First-principles data

Task: estimate the DFT (r2SCAN) result for tetragonal TiSnO₃ (remark: doubtful: two programs disagree under PBEsol).
Answer: static dielectric constant 57.3

Q: What does DD-PBE0 give for Ba₃SeTe₂ (#164)?
A: The theoretical E_g is 2.56 eV.